Computed values

1. PaNaKF₆ in P3̄: HSE06 hybrid DFT theoretical smallest direct gap 3.42 eV